First-principles data

Calculations on neutral Al<sub>P</sub> in Al<sub>2</sub>As<sub>3</sub>In<sub>2</sub>P (No. 38) (periodic cell with 32 atoms) with LDA yield a calculated electronic gap between occupied and empty levels of 0.000 eV.
Calculations on neutral N<sub>i</sub> in InN<sub>6</sub>Sc<sub>2</sub>Y<sub>3</sub> (No. 164) (periodic cell with 36 atoms) with r2SCAN yield a maximum atomic displacement in the host lattice of 0.630 angstrom.